Computed values

## H-terminated Si(110) (one H per surface Si) after addition of 2.4 HF per nm², recoil ejection of H from the surface, outward normal impulse on the hydrogen atom, bound to 1 surface silicon atom and recessed 0.70 Å from the highest atom, recoil energy 3.897 eV, one trajectory in a 1.25 nm² cell at 0 K
r2SCAN molecular dynamics results
attractive force drawing H back to the surface after 2.07 fs: 2.90 eV/Å
attractive force drawing H back to the surface after 4.71 fs: 2.52 eV/Å
attractive force drawing H back to the surface after 8.57 fs: 0.92 eV/Å
attractive force drawing H back to the surface after 13.94 fs: 0.40 eV/Å

## α-cristobalite SiO2(101) with 4.9 F per nm², then modified (added HF: 0.6 per nm²), recoil ejection of H from the surface, kick along the outward normal to the H atom, which has 1 H-O bond to the surface and is outermost, 1.63 nm² cell at 0 K, one trajectory after a recoil of 6.58 eV
r2SCAN molecular dynamics results
attractive force drawing H back to the surface after 1.6 fs: 5.50 eV/Å
attractive force drawing H back to the surface after 3.65 fs: 4.54 eV/Å
attractive force drawing H back to the surface after 6.97 fs: 1.37 eV/Å
attractive force drawing H back to the surface after 11.71 fs: 0.44 eV/Å
attractive force drawing H back to the surface after 17.71 fs: 0.10 eV/Å